First-principles data

- PtAu(SO4)2 [C2/m]: r2SCAN shifted to the HSE06 gap direct absorption at 589 nm 16 per μm
- LaCeH<sub>2</sub>S<sub>2</sub> [P-6m2]: r2SCAN electron mass (in the ab plane) 0.71 m_e, electron mass (along c) 0.54 m_e
- Na<sub>2</sub>PtC<sub>2</sub> [P-3m1]: r2SCAN shifted to the HSE06 gap + SOC direct absorption at 589 nm 22 per μm
- Ba<sub>3</sub>Pt<sub>2</sub>Ag<sub>4</sub> [C2/m]: r2SCAN field gradient Vzz (Pt) 19.0 ×10²¹ V/m², field gradient's asymmetry (Pt) 0.13
- Si(111)/InVO<sub>4</sub>(010) junction: r2SCAN+rVV10 work of separation 2.24 J/m², interface dipole -2.52 eV
- hexagonal GST [P-3m1], free carriers (electrons): HSE06 + SOC Seebeck coefficient at 900 K (doping 1e+18 per cm³) 47 μV/K, Seebeck coefficient at 900 K (doping 1e+19 per cm³) -150 μV/K, Seebeck coefficient at 900 K (doping 1e+20 per cm³) -236 μV/K, Seebeck coefficient at 900 K (doping 1e+21 per cm³) -139 μV/K
- hexagonal antiperovskite NaBa<sub>3</sub>N: r2SCAN+rVV10 nearest neighbours (Ba–N) 2.72 Å, nearest neighbours (Na–Ba) 4.24 Å
- iridium(III) sulfide [Pbcn], vanadium-on-Ir substitution: HSE06 transition level above valence band (0/-1) 0.74 eV, transition level below conduction band (0/-1) 1.04 eV
- Ni5RuRh6 [Cmmm]: r2SCAN + SOC orbital moments (spins along c, Ru) 0.002 μB, orbital moments (spins along b, Ru) 0.028 μB
- amorphous Fe70B22Nb8: r2SCAN (remark: a learned potential made the glass; the density missed its lab check) mean coordination by solid-angle shells 12.093, mean bond length by solid-angle shells 2.503 Å
- Rb3Tl3PuBr8 [R-3m]: r2SCAN+rVV10 shifted to the HSE06 gap refractive index at 589 nm (across c) 1.83, refractive index at 589 nm (along c) 1.92
- ZnMnIn<sub>4</sub>S<sub>8</sub> [Cm]: r2SCAN+rVV10 Neel temperature 7.7 K, mean field temperature 23 K, Curie Weiss temperature -51 K, magnon bandwidth 3.0 meV